First-principles data

C12H10CrO3S (space group P21) by r²SCAN+rVV10 shifted to the HSE06 gap => refractive index extrapolated to infinite wavelength 1.88, high-frequency dielectric constant 3.54, real refractive index (589 nm) 1.95, birefringence in the long-wavelength limit 0.045, optical birefringence at 589 nm 0.082, Abbe coefficient 19